Simulation summary

When MnCo7 (space group Fm-3m, No. 225) is calculated with r²SCAN+rVV10, the mean atomic volume is 11 A^3/atom.